Computed values

Calculations on Sc3S2 [R-3m] with DFT (LDA) yield a volume of 18.3 Å³ per atom.
Calculations on zinc-blende mercury sulfide (+3% (001) biaxial strain, out-of-plane dimension fixed) with DFT (r2SCAN) yield a lowest optical phonon at the zone centre (negative if imaginary) of 126.1 cm⁻¹.
Calculations on TiInSeS [R3m] (lattice fixed to that of ZrInSeS) with DFT-PBEsol yield a mean distance to the nearest neighbour of 2.686 Å and a mean distance from the Ti site to its 6 nearest neighbours of 2.531 Å.
With PET-MAD-S 1.6 (machine-learned potential), we obtain for Li7P [Fm-3m] an energy of formation of -0.13 eV per atom.